## amorphous InGaZnO4, O atom (bonded to 2 In and 1 Ga; 3.31 Å from the defect) at an O vacancy (charge 0; the missing O was bonded to 1 In and 2 Ga; nearest metals Ga at 1.9 Å, In at 2.2 Å, Ga at 3.0 Å, In at 3.0 Å and Zn at 3.5 Å)
HSE06 on r2SCAN geometries results
remark: such values missed their lab check; a learned potential made the glass; includes a lasting rearrangement of the glass
oxygen-17 quadrupolar coupling C_Q: 5.22 MHz